| compound | space group | functional | result |
|---|---|---|---|
| Ca7Pd3 | P63mc, no. 186 | r²SCAN | optical dielectric constant (real part, 633 nm) -9.2; imaginary part of the relative permittivity at 633 nm 7.8 |
| Mg2Ni3P | R-3m, no. 166 | r²SCAN | G-modulus 79.4 GPa; tensile modulus 201 GPa; Poisson's coefficient ν 0.27; D_calc 5.61 g cm⁻³; bulk modulus B 143 GPa; AU 0.15 |